First-principles data

Compound & Theory & Shortest adsorbate-to-substrate C–Rh bond distance [Å] & max. C-C bond length (adsorbate) [Å] & Longest C–H bond in the adsorbed species [Å] \\
\hline
CCHCHCHCC* on Rh(211) & rev-vdW-DF2 & 1.98 & 1.44 & 1.10 \\